First-principles data

We ran DFT (r2SCAN) on germanium-doped diamond (Fd-3m, 3.12% of C sites substituted, 5.5×10²¹ cm⁻³) (periodic array of neutral dopants, at the undoped r2SCAN lattice) (remark: not checked against measurements) and found that its theoretical change in the band gap from the dopants' lattice strain alone is -0.145 eV.